* monoclinic RhNiAg₂O₄ (P2/m): r²SCAN+U V/N 12.3 Å³ per atom